## PdSe in P6$_3$mc
r²SCAN results
D(E) averaged from about 0.2 eV below to about 0.2 eV above E$_F$: 0.829 states/eV per atom
⟨v$_F$⟩: 4.801 10⁵ m/s